Calculations on the Ge1 O4 Si1(001) surface in P21/c, monoclinic (9.4 Å thin film) with HSE06@PBE yield a valence band maximum below the vacuum level of 8.5 eV.

With PBE, we obtain for the (11-20) surface of SnGeSeTe in R3m (8.4 Å film) a valence band maximum below the vacuum level of 4.8 eV.

Calculations on the cubic tin(II) telluride(110) surface (13.6 Å thin film) with LDA yield a valence band maximum below the vacuum level of 4.7 eV.

Calculations on a sheet of Mo1 O8 V2 in Cm, monoclinic (2-layer-thick film) with rVV10 (remark: doubtful) yield a valence band maximum below the vacuum level of 8.6 eV.

With HSE06@PBE, we obtain for the Lu1 O3 Y1(11-20) surface in P3m1, trigonal (7.3 Å thin film) a valence band maximum below the vacuum level of 5.8 eV.

Calculations on the β-cuprous chloride(10-10) surface (9.7 Å thin film) with PBE yield a valence band maximum below the vacuum level of 5.4 eV.

With PBEsol, we obtain for the Cd3 S1 Se1 Te1(010) surface in Cm, monoclinic (6.5 Å thin film) a valence band maximum below the vacuum level of 5.6 eV.

Calculations on a sheet of bulk Janus 3R-MoSSe (3-layer-thick film) with HSE06@PBE (remark: doubtful) yield a valence band maximum below the vacuum level of 5.9 eV.

With PBE+D3, we obtain for a (010) film of Al2 Ga1 P3 (approximately 12 Å thick, {110} in cubic notation, with antimony replacing the outermost phosphorus) a valence band maximum below the vacuum level of 4.2 eV.

With PBE+D4, we obtain for the Al2 Ca1 Si2(11-20) surface in P-3m1, trigonal (4.1 Å thin film) a valence band maximum below the vacuum level of 4.4 eV.

Calculations on the Mg1 Te3 Zn2(11-20) surface in P3m1, trigonal (6.7 Å thin film) with PBE yield a valence band maximum below the vacuum level of 5.4 eV.

With SCAN, we obtain for the anti-PbCl2-type rubidium sulphide(010) surface (10.1 Å thin film) a valence band maximum below the vacuum level of 3.0 eV.

Calculations on a sheet of 3R-molybdenum ditelluride in R3m, rhombohedral (3-layer-thick film) with rSCAN (remark: doubtful) yield a valence band maximum below the vacuum level of 5.0 eV. In experiments on MoTe2 (P63/mmc), the ionisation energy is 4.9 eV ((0001) face, photoemission).

With r²SCAN, we obtain for the cubic dicalcium silicide(111) surface (4.1 Å thin film) a valence band maximum below the vacuum level of 2.8 eV.

With PBE, we obtain for the chalcopyrite copper indium sulfide(110) surface in I-42d, tetragonal (7.8 Å thin film) a valence band maximum below the vacuum level of 4.9 eV. In the lab, CuInS2 (I-42d) shows an ionisation energy of 5.05 eV.

Calculations on the Bi1 Na3 O4(100) surface in I-42m, tetragonal (10.5 Å thin film) with PBE yield a valence band maximum below the vacuum level of 5.9 eV.

Calculations on a neutral In vacancy (V_In) (site 4 of 5) in a sheet of Ga1 In5 Se6 (supercell size: 36 atoms) with HSE06 yield a valence band maximum below the vacuum level of 6.0 eV.

Calculations on a sheet of HfSn2S6 in C2/m (1 layer) with LDA yield a valence band maximum below the vacuum level of 6.7 eV.

With PBEsol, we obtain for a neutral Te vacancy (V_Te) in a sheet of WTe2 (tungsten telluride) (supercell size: 36 atoms) (remark: doubtful) a valence band maximum below the vacuum level of 4.8 eV.

Calculations on the (11-20) surface of LiBSe2 in P3m1 (7.0 Å film) with LDA yield a valence band maximum below the vacuum level of 5.0 eV.

Calculations on the Ag1 Cl1 Li3 P1(11-20) surface in R3m, rhombohedral (14.2 Å thin film) with WC yield a valence band maximum below the vacuum level of 4.3 eV.

Calculations on the zinc-blende SiGe(110) surface (H-terminated 15.9 Å slab) with HSE06@PBE yield a valence band maximum below the vacuum level of 4.8 eV.

Calculations on the (001) surface plane of HfZrO4 (HZO) in P21, monoclinic (10.4 Å thin film) with HSE06@PBE yield a valence band maximum below the vacuum level of 5.8 eV.

With PBEsol, we obtain for the Cd2 S2 Se1 Zn1(100) surface in I-4m2, tetragonal (4.1 Å thin film) a valence band maximum below the vacuum level of 5.6 eV.